Crystal & Space group & System & Theory & Result \\
\hline
orthorhombic Al8Zn2Cu3 & Cmmm, No. 65 & - & r²SCAN & copper 3d occupation number per atom 9.7; occupied Cu 3d band centre relative to E_F -4.49 eV; zinc 3d occupation number per atom 9.9; occupied Zn 3d band centre relative to E_F -8.54 eV; aluminum 3p occupation number per atom 2.4; occupied Al 3p band centre relative to E_F -4.17 eV \\
CoNi5Pd2 & Immm & - & r²SCAN & mean atoms-in-molecules (AIM) basin volume for Co 10.4 Å³; mean atoms-in-molecules (AIM) basin volume for Ni 11.0 Å³; mean atoms-in-molecules (AIM) basin volume for Pd 15.0 Å³ \\
La3Cu11 & Immm & - & r²SCAN & mean atoms-in-molecules (AIM) basin volume for La 21.1 Å³; mean atoms-in-molecules (AIM) basin volume for Cu 15.7 Å³ \\
monoclinic GdK3F6 & P21/c, No. 14 & - & r²SCAN & potassium 3p occupation number per atom 6.0; occupied K 3p band centre relative to the VBM -10.06 eV; gadolinium 5d occupation number per atom 1.0; occupied Gd 5d band centre relative to the VBM -1.97 eV; gadolinium 4f occupation number per atom 7.1; occupied Gd 4f band centre relative to the VBM -0.64 eV \\
PbS & I4/mmm & - & r2SCAN+rVV10 & energy separation between the two highest valence bands 0.78 eV \\
La3Au3Sb4 & I-43d & 121Sb Mössbauer spectrum & r2SCAN+rVV10 & Sb Mössbauer shift δ (w.r.t. InSb) 0.36 mm/s; e²qQ for Sb 10.49 mm/s; antimony electric field gradient (V_zz) -23.9 ×10²¹ V/m²; EFG asymmetry parameter η at the Sb site 0.00 \\
trigonal Ti2PuBa3O9 & P-3m1, No. 164 & - & r2SCAN+U & mean atoms-in-molecules (AIM) basin volume for Ba 21.8 Å³; mean atoms-in-molecules (AIM) basin volume for Pu 15.1 Å³; mean atoms-in-molecules (AIM) basin volume for Ti 6.9 Å³; mean atoms-in-molecules (AIM) basin volume for O 13.0 Å³ \\
AgBi2NbO6 & P21/c & - & r²SCAN & silver electric field gradient (V_zz) 18.2 ×10²¹ V/m²; EFG asymmetry parameter η at the Ag site 0.96; bismuth electric field gradient (V_zz) -46.3 ×10²¹ V/m²; EFG asymmetry parameter η at the Bi site 0.26; magnitude of the Bi quadrupole coupling constant 472 MHz; frequency of the uppermost Bi NQR line 78.2 MHz \\
monoclinic CoAg2CaF6 & P21/c, No. 14 & - & r2SCAN+U & convex hull distance ΔE_hull 36 meV atom⁻¹; calculated density 5.17 g/cc \\
Sc4PSeS2 & P2/m & - & r²SCAN & d_NN(Sc–S) 2.57 Å; d_NN(Sc–P) 2.59 Å; d_NN(Sc–Se) 2.73 Å \\
triclinic OsRbHBr6 & P1, No. 1 & - & r2SCAN+rVV10 & mean Bader charge on rubidium atoms 0.87 e; mean Bader charge on osmium atoms 1.12 e; mean Bader charge on hydrogen atoms 0.28 e; mean Bader charge on bromine atoms -0.38 e \\
tetragonal TaNa2PN4 & I-4, No. 82 & - & r²SCAN & effective mass of electrons 1.10 m₀ \\
monoclinic AgCuRb4As2 & C2/m, No. 12 & - & r2SCAN+rVV10 & C46 -0.4 GPa \\
cubic CdBa & Pm-3m, No. 221 & - & r²SCAN & unscreened Drude ħω_p 4.60 eV; lowest volume plasmon energy E_p 7.73 eV; plasmonic quality factor −ε_1/ε_2 at 633 nm 0.16; total solar absorptance of an opaque surface 38 %; T_vis of a 10 nm film 34 %; average interband ε₂ between 800 and 2500 nm 21 \\
tetragonal AgCu3La2As4 & P-4m2, No. 115 & - & r²SCAN & worst-axis resistivity scaling figure of merit ρ_0 × λ 415 ×10⁻¹⁶ Ω m² \\
ScMgCo4 & F-43m & - & r²SCAN & R at λ = 450 nm 57 %; R at λ = 550 nm 59 %; R at λ = 633 nm 68 %; R at λ = 650 nm 68 % \\